First-principles data

NiCdLa4O4 (space group Cmmm, orthorhombic) by HSE → transverse acoustic velocity vT in polycrystalline form 1.651 km/s, elastic-constant Debye temperature TD 198.2 K